Simulation summary

dissociative electron attachment to gas-phase CF2 yielding CF⁻ + F by r²SCAN-D4//ωB97X-D3(BJ) (remark: not checked against measurements) => thermochemical threshold energy at 0 K 4.58 eV
a-InGaZnO4, Ga atom (bonded to 4 O; 3.63 Å from the defect) at interstitial H (charge -1; as H on metal; nearest metals Zn at 1.7 Å, Ga at 1.7 Å, Ga at 3.1 Å, In at 3.4 Å and In at 3.4 Å) by LAK on r²SCAN geometries (remark: such values missed their lab check; a learned potential made the glass; usually not the lowest form at this charge; includes a lasting rearrangement of the glass) => quadrupole coupling C_Q of ⁷¹Ga 23.0 MHz
α-quartz SiO2(0001) surface with 9.7 geminal OH groups per nm², etch step (*O)2SiF2 + PF5(g) → (*O)SiF3 + *OPF4 (PF5 breaking the Si-O back bond), 1.44 nm² slab model by r²SCAN+rVV10 => Si-F distance at the transition state (a bond that the reaction forms) 1.79 Å, O-P distance at the transition state (a bond that the reaction forms) 1.71 Å, F-P distance at the transition state (a bond that the reaction breaks) 1.82 Å, Si-O distance at the transition state (a bond that the reaction breaks) 2.17 Å
reaction CoCp(CO)* → Co(Cp)* + CO* on Al/Co-terminated CoAl(110) by rev-vdW-DF2 (remark: this method puts whole depositions too far uphill) => reaction energy (each species adsorbed separately) -0.31 eV
hydroxylated monoclinic HfO2 (-111) facet with 2.3 terminal OH and 2.3 μ-OH groups per nm², surface O atom (bonded to Hf, and to Hf of the adsorbate; accepting an H bond from O; level with the adsorbate-free surface's top heavy atom) beside the adsorbed product of the step O-Hf(C5H5)(NMe2)2* + O3 → O-Hf(NMe2)2(C5H5O3)* (earlier: HfCp(NMe2)3 binds at O-H and loses NMe2 as HNMe2), adsorbed at an areal density of 0.76/nm² by r²SCAN+rVV10 (remark: the product may have lower forms) => bond length O-Hf 2.04 Å, bond length O-Hf (to the adsorbate) 1.90 Å, hydrogen-bond length from H to its acceptor (accepted from O) 2.00 Å
monoclinic Hf0.5Zr0.5O2 (P21/c) alloyed with Al and Ta at 6.25% and 6.25% of the metal sites, respectively, zero external stress, random alloy modelled by one Hf14Zr14Al2Ta2O64 SQS by r²SCAN+rVV10 => mean Born effective charge of Al 3.50 e, mean Born effective charge of Hf 5.16 e, mean Born effective charge of Zr 5.24 e, mean Born effective charge of Ta 6.27 e, mean Born effective charge of O -2.58 e
one Pd atom on free-standing pristine monolayer 1H-MoS2, at 6% biaxial tension by RPBE on r²SCAN+rVV10 geometries (remark: not checked against measurements; assumes that the spin changes freely) => barrier to pass through the sheet from where it lands 2.65 eV
interstitial oxygen in amorphous indium gallium zinc oxide (In:Ga:Zn = 4:2:3), site forming a peroxide in charge state 0, one O bonded to Ga (1.92 Å) and Zn (2.08 Å), the other to two Zn (1.94 and 1.99 Å), Fermi level at the CBM, relative to ½O2 by HISS (remark: a learned potential made the glass; not checked against measurements, and a related check on crystals missed; a single hole may be bound too weakly; one site in one model) => formation energy (charge -1) 0.22 eV
L12 Al3Sc [Pm-3m], Sc on Al's site by RPBE (remark: not checked against measurements) => lowest principal value of the elastic dipole (positive if it expands the crystal) 6.1 eV, middle principal value of the elastic dipole (positive if it expands the crystal) 6.1 eV, highest principal value of the elastic dipole (positive if it expands the crystal) 7.0 eV
pristine TiN(100), reaction [C2H5O]* + MoCl5 → Cl* + [C2H5O]MoCl4 at a full inhibitor layer of ethanol (bound by EtOH → C2H5O* + ½ H2; 6.7 per nm²), less one molecule per cell,, 10 Pa gas pressure, 1.78 nm² cell by transition-state theory on rev-vdW-DF2//r²SCAN+rVV10 (remark: not checked against measurements; no saddle was found; the adsorbed product is only the whole precursor, with a bridging ligand; the products lie above the transition state; with estimated vibrations) => log10 of the net rate per site in s⁻¹, ignoring competing reactions (250 °C) 3.9, log10 of the net rate per site in s⁻¹, ignoring competing reactions (400 °C) 4.1, log10 of the net rate per site in s⁻¹, ignoring competing reactions (550 °C) 4.0
a-Ga2O3, O atom (neighbours Ga at 1.86 Å (which has 5 O), Ga at 1.89 Å (3 O), Ga at 1.93 Å (5 O); 3.71 Å from the defect) at an O vacancy holding two H (charge +1; as one H on metal and a hydroxyl; the missing O was bonded to 3 Ga; nearest metals Ga at 2.0 Å, Ga at 2.2 Å, Ga at 2.6 Å, Ga at 2.7 Å and Ga at 2.9 Å) by DFT-r2SCAN (remark: a learned potential made the glass; this form is never the stable one in HSE06) => net s spin on the atom (in its PAW sphere) 0.008 electrons, net p spin on the atom (in its PAW sphere) 0.049 electrons
SiHI2 adsorbate on Si-terminated NbSi2(10-12) bearing 6.5 Br atoms nm⁻², lateral cell area: 1.53 nm² by rev-vdW-DF2 (remark: the surface itself rearranges; the layer rearranges into a higher form than its reference, and a lower one may exist) => shortest bond from adsorbate I to surface Nb 3.05 Å, shortest bond from adsorbate Si to surface Si 2.33 Å, longest I-Si bond length within the adsorbate 2.52 Å, Si-H bond length within the adsorbate 1.49 Å
4H-SiC(0001):H, reaction SiH2Cl2(g) + H* → SiH2Cl* + HCl(g) (exchange with a surface group; the two bonds swap partners) at a surface Si atom, lateral cell area of 0.98 nm² by RPBE//r²SCAN+rVV10 (remark: not checked against measurements) => adsorption energy before reaction (negative if bound) 0.10 eV, reaction energy (from the separated reactants to the separated products) 1.42 eV, reaction energy (from the separated reactants to the adsorbed products, before desorption) 1.44 eV, desorption energy of the gaseous product -0.02 eV
perovskite SrTiO3 with 1 La for Sr and 1 Al for Ti in 4 formula units, lowest arrangement found, (001) film clamped to the lattice of SrVO3, space group P2, pseudocubic axes a ≤ b by r²SCAN+rVV10 (remark: not checked against measurements; for one orientation of the dopants) => lattice constant a 3.818 Å, lattice constant b 3.818 Å, lattice constant c 3.918 Å, volume per formula unit 57.13 Å³, mean bond angle at the anions that join octahedra 171.7 degrees
gas-phase dissociative ionization e⁻ + TiCl4(OMe2) → TiCl4⁺ + Me2O + 2 e⁻ by B2GP-PLYP-D3(BJ)//ωB97X-D3(BJ) (remark: not checked against measurements) => thermochemical threshold energy at 0 K 11.73 eV
CH3NHC* dissociation to CH3NC* + H* on Si-terminated RhSi(011), a MnP-type structure indexed with b < a < c by rev-vdW-DF2 (remark: not checked against measurements) => reaction energy (each species adsorbed separately) -0.08 eV